Calculated properties

HfTiPt9In [I4/mmm] was studied in OFR2, where its average DOS within approximately ±0.4 eV of the Fermi level equals 0.414 states/eV per atom.